Calculated properties

A-La2O3, titanium replacing lanthanum, net charge +2, electron spin 1/2, roughly Cs local symmetry
functional: DD-PBE0 on HSE06 geometries
total net spin on lanthanum atoms: 0.00 electrons
total net spin on oxygen atoms: 1.01 electrons
total net spin on titanium atoms: -0.01 electrons

Al on the Hf sublattice at the (100) twin boundary of monoclinic HfO2, charge -1e, solute coverage 1/1.10 nm⁻²
functional: DFT-r2SCAN
remark: not checked against measurements; no finite-size charge correction
min E_seg vs. substitutional solute in bulk HfO2 (E_seg < 0: segregation favored): -0.06 eV